When monoclinic Ga2InP2As (Cm, #8) (lattice parameters set to InGa2P2Sb values) is calculated with HSE, the calculated minimum direct band gap is 1.126 eV. When Rh2As (Fm-3m) is calculated with PBEsol+DMFT, the largest paramagnetic-state d-shell local moment at long times is 0.026 μB, the largest instantaneous d-shell magnetic moment is 1.205 μB and the m*/m_band is 1.122. We ran DFT-LDA on cubic Cs2SiH6 (Fm-3m, #225) and found that its harmonic mean of the directional hole effective masses is 1.509 m_e, its VRH shear modulus G is 10.32 GPa, its Hill-averaged Young's modulus is 27.00 GPa, its C11 is 35.71 GPa and its C12 is 17.36 GPa. When monoclinic ZrHf3O8 (P2/m, #10) is calculated with PET-OMat-S (machine-learned potential), the lowest zone-center optical phonon frequency (negative if imaginary) is 77.29 cm-1, the average lattice thermal conductivity at 300 K is 12.53 W/(m K) and the average lattice thermal conductivity of the isotopically pure crystal at 300 K is 12.61 W/(m K). When hexagonal AgPdC2 (P63/mmc, #194) (lattice parameters set to PdAgO2 values) is calculated with MS1, the N(E) within ~0.2 eV of E_F is 0.795 states/eV per atom. We ran HSE on orthorhombic PdBa2O4 (Cmmm, #65) and found that its formation energy from the elements is -1.67 eV/atom. When cubic Al6CuTi (Fm-3m, #225) is calculated with HSE, the ν_VRH is 0.254, the longitudinal wave velocity of the polycrystalline aggregate is 7.166 km s⁻¹, the isotropic aggregate V_S is 4.117 km s⁻¹ and the Debye characteristic temperature from elastic data is 548.5 K. When trigonal Sn2ZrTe6 (P-31m, #162) is calculated with rVV10, the N(E) within ~0.2 eV of E_F is 0.944 states/eV per atom, the C11 is 52.86 GPa, the C12 is 30.25 GPa, the C13 is 29.66 GPa, the C33 is 44.20 GPa and the C44 is 0.10 GPa. We ran HSE on monoclinic lutetium digermanate (Lu2Ge2O7) (C2/m, #12) and found that its lowest zone-center optical phonon frequency (negative if imaginary) is 63.18 cm-1. When tetragonal PbAg2BeO4 (I-4, #82) is calculated with MACE-MPA-0 (machine-learned potential), the VRH shear modulus G is 17.77 GPa, the Hill-averaged Young's modulus is 49.81 GPa, the C11 is 109.7 GPa, the C12 is 83.39 GPa, the C13 is 71.81 GPa and the C33 is 92.85 GPa. We ran r²SCAN on tetragonal NiPd2 (I4/mmm, #139) (remark: doubtful: the result may have an error that comes from the set-up or the analysis) and found that its lowest zone-center optical phonon frequency (negative if imaginary) is -52.53 cm-1. We ran rVV10 on trigonal Sc2GeSb2Te7 (P-3m1, #164) and found that its C13 is 19.08 GPa, its C33 is 46.00 GPa, its C44 is 14.79 GPa and its ν_VRH is 0.268. When trigonal MnPbCs2Br6 (P-3m1, #164) is calculated with DFT-LDA, the magnetic moment per atom is 0.50 Bohr magnetons per atom. We ran HSE on orthorhombic Ti2Ba3O7 (Fmm2, #42) (-2.25% [010] uniaxial strain) and found that its calculated VBM–CBM gap is 3.98 eV. We ran RPA@r2SCAN on tetragonal AuTa (P4/nmm, #129) and found that its formation energy from the elements is -0.07 eV/atom. When orthorhombic Ag8CuCo (Cmmm, #65) is calculated with r²SCAN (remark: not the ground state), the density ρ is 10.09 g/cm3, the nearest-neighbor distance averaged over all atoms is 2.768 Å, the unit-cell parameter a is 4.052 Å, the b-axis lattice constant is 19.82 Å, the c lattice constant is 4.041 Å and the mean Ag-site bond distance (CN = 12) is 2.864 Å.